DFT results

An In atom (neighbours O at 2.05, 2.09, 2.09 and 2.15 Å; H at 1.85 Å; nearest metal Ga at 2.91 Å; 1.85 Å from the defect) at interstitial H (charge 0; as H on metal; nearest metals In at 1.8 Å, Ga at 3.0 Å, Ga at 3.6 Å, Zn at 3.6 Å and Zn at 4.3 Å) in amorphous InGaZnO₄ with a low mass density of 4.75 g cm⁻³ was studied in DFT (r2SCAN) (remark: a learned potential made the glass; the structure isn't a minimum in HSE06; this method's Ga and In couplings were 30 to 70% too small in two measured radicals; the isotropic part lacks core polarization; this form is never the stable one in HSE06), where its Fermi contact term for ¹¹⁵In equals -919 MHz, its principal ¹¹⁵In hyperfine coupling constant of least magnitude equals -888 MHz, its ¹¹⁵In hyperfine interaction along the principal axis of second-strongest coupling equals -913 MHz and its largest-magnitude principal value of the ¹¹⁵In hyperfine tensor equals -956 MHz. An In atom (neighbours O at 2.03, 2.06, 2.09 and 2.14 Å; nearest metal Zn at 3.19 Å; 5.13 Å from the defect) at an O vacancy (charge +1; the missing O was bonded to 4 Zn; nearest metals Zn at 1.9 Å, Zn at 2.0 Å, Zn at 2.3 Å, Zn at 2.5 Å and Zn at 2.6 Å) in a-In–Ga–Zn–O with cation ratio In:Ga:Zn = 1:3:6 was studied in DFT (r2SCAN) (remark: not checked against measurements; a learned potential made the glass; it may ionize in a larger cell; this method's Ga and In couplings were 30 to 70% too small in two measured radicals; the isotropic part lacks core polarization; this form is never the stable one in HSE06), where its Fermi contact term for ¹¹⁵In equals 193 MHz, its principal ¹¹⁵In hyperfine coupling constant of least magnitude equals 192 MHz, its ¹¹⁵In hyperfine interaction along the principal axis of second-strongest coupling equals 193 MHz and its largest-magnitude principal value of the ¹¹⁵In hyperfine tensor equals 195 MHz.